monoclinic HfO2 in P21/c, Sc–Ti defect pair (ScHf–TiHf), charge 0, spin 1/2, about C1 symmetry, nucleus: O with 3 Hf at 2.03 to 2.16 Å, 2.85 Å from the atom with the most spin by HSE06 (remark: a lower, rearranged state exists) → isotropic hyperfine parameter a for ¹⁷O -5.57 MHz, anisotropic ¹⁷O hyperfine coupling constant b (A∥ = a + 2b) -6.37 MHz, ¹⁷O nuclear quadrupole coupling e²Qq/h -1.06 MHz, EFG asymmetry (Vxx − Vyy)/Vzz 0.57, atomic spin population (Voronoi partitioning) 0.035 electrons, PAW-sphere s spin population of the atom 0.001 electrons
alpha-Al2O3 in R-3c, Ca on Al's site next to N on O's site, charge 0, C1 symmetry, atom: the defect's N, with 1 O, 3 Al and 1 Ca as neighbours by HSE06 at r2SCAN's lattice → largest wavenumber from the one-atom partial Hessian (rest of the lattice frozen) 765 cm-1
OH-terminated AlN(0001) with H2O replacing OH on one in four of the top Al atoms, surface O atom (bonded to H and Al, and to Zr of the adsorbate; donating an H bond to O; level with the adsorbate-free surface's top heavy atom; one of 3 alike) beside intact adsorbed ZrCl4, adsorption density 1.00 nm⁻² by r2SCAN ΔSCF on r2SCAN+rVV10 geometries (remark: its lab check passed, but had no case like this; the slab has an unscreened polarization field; the surface is metastable, as it has a lower form; partly dissociated, with a bond stretched by over 18%; the slab's own field lowers the top's lines by roughly 0.55 eV against the substrate's; a bond of the surface opens) → BE(O 1s) relative to E_vac of the surface prior to adsorption (single-line experimental calibration) 536.49 eV
oxidative attack of H2O2 on the Si–Si bond of Si(SiH3)(OH)2–SiH3 (a cluster representing silicon) in water, 2 additional explicit water molecules, 1 M etchant, stepwise oxidation by PBE0-D3(BJ)/SMD//B3LYP-D4 (remark: this method missed its lab check) → Gibbs free energy barrier at 25 °C (largest rise from the reactants or any preceding minimum) 77.8 kJ/mol, log10 of the reaction rate per bond in 1/s from the Eyring equation at 25 °C with 1 M etchant -0.8